With SCAN, we obtain for AlB2-type NbB2 (space group P6/mmm) a calculated bandgap of 0.00 eV. In the lab, it shows a band gap of 0 eV (AlB2 type, a metal, no gap).

Calculations on hcp Ir (space group P63/mmc) (+2.4% biaxial strain in the (11-20) plane) with OFR2 yield a calculated bandgap of 0.00 eV. Experimentally, unstrained Ir (fcc, Fm-3m) has a band gap of 0 eV (a metal, no gap).